Simulation summary

Crystal, Symmetry, System, Theory, Remark, Result, experimental value
Co3FeMg2Sc6, I4mm, -, PET-OMat-S (machine-learned potential), -, VRH shear modulus G 38.08 GPa; VRH-averaged elastic modulus E 96.81 GPa; frequency of the highest optical mode at Γ in the computed cell 292.8 cm⁻¹; ΔH_mix relative to MgSc3Co2 (P4/mmm) and MgSc3Fe2 (P4/mmm) -6.505 meV atom⁻¹; ν_VRH 0.271; longitudinal wave speed c_L in a polycrystal 5.361 km s⁻¹, -
La2O2PSbZn2, P4mm, -, PBEsol, without LO-TO splitting, highest optical phonon frequency at Γ 417 cm⁻¹, -
VPd7, I4/mmm, -, r2SCAN, -, minimum optical phonon frequency ω_min at the Γ point (imaginary modes negative) 102.4 cm⁻¹, -
GaAlAs2, P3m1, -, optPBE-vdW, -, atomic volume 23.9 Å^3/atom, -
B2LuO6Sc, R-3, -1% axial strain in the [0001] direction, r2SCAN, -, calculated smallest direct gap 5.047 eV, -
PS3Tl, Immm, fixed CsPS3 cell, PBEsol, -, calculated smallest direct gap 1.703 eV, -
ordered IrPTe0.75S0.25, R3, (0001) plane strained biaxially by -3%, HSE06, -, out-of-plane strain normal to (0001) 2.217 %, -
ZrCu2Sn, Fm-3m, -, r²SCAN+SOC, -, calculated band gap 0.00 eV, -
SrZn2GeSi, Fmm2, -, HSE06, -, atomic volume 19.9 Å^3/atom, -
InSiTe3, C2/m, -, rVV10, without LO-TO splitting, highest optical phonon frequency at Γ 447 cm⁻¹, -
AgSe2Y, P212121, -, r2SCAN, -, minimum optical phonon frequency ω_min at the Γ point (imaginary modes negative) 27.54 cm⁻¹, -
AgHf4N2Zn, P-6m2, -, PET-MAD-S 1.6 (machine-learned potential), -, K_0 138 GPa, -
Ba4BiTe2I, I4/mmm, -, PET-OMAD-S (machine-learned potential), without LO-TO splitting, highest optical phonon frequency at Γ 100 cm⁻¹, -
F6PbPd, R-3, (0001) plane strained biaxially by +1%, evGW0@r²SCAN, -, calculated band gap 5.05 eV, -
BeZnSnSiP4, I-4, -, HSE06, -, calculated band gap 1.57 eV, -
Al2LuN3, Imm2, -, SevenNet-0+D3(BJ) (machine-learned potential), -, minimum optical phonon frequency ω_min at the Γ point (imaginary modes negative) 156.9 cm⁻¹, -
ordered Ga0.75Al0.25P0.25As0.75, Pmm2, "+3% (001) biaxial strain, out-of-plane dimension fixed", r2SCAN, -, mean nearest-neighbour distance 2.474 Å; minimum distance from Ga to its nearest neighbors 2.447 Å; first-shell Ga bond distance (max.) 2.497 Å, -
In2S3, Imm2, +1% axial strain in the [100] direction, PBEsol, doubtful, one-third of the trace of the high-frequency dielectric tensor 6.561; orientationally averaged refractive index in the long-wavelength limit 2.562, "In2S3 (γ, P-3m1): refractive index 2.84 (300 K, Sb-doped); unstrained In2S3 (I41/amd): electronic permittivity 6.5"
Au2PtTi, P4/mmm, -, PBEsol, -, atomic volume 16.1 Å^3/atom, -
ordered Cu2ZnSiSe0.5S3.5, Pm, -, r2SCAN, -, enthalpy of formation -0.67 eV/atom, -
ordered NbSi0.75Ge0.25S, I-42m, -, r²SCAN+rVV10, -, lattice constant a 4.908 Å; lattice constant c 15.59 Å; theoretical density 5.807 g/cm³; mean nearest-neighbour distance 2.557 Å, -
Cl3Hg3N, Pm, -, r2SCAN, -, calculated smallest direct gap 0.958 eV, -
GaAl3AsSb3, R3m, -1.5% uniaxial strain along [1-100], PBEsol0, -, calculated smallest direct gap 1.445 eV, -
AlMgSc2, Fm-3m, fixed MgY2Al cell, AM05, -, N(E) within ~0.2 eV of E_F 0.815 states/eV per atom; Fermi velocity averaged over the Fermi surface 2.974 10⁵ m/s, -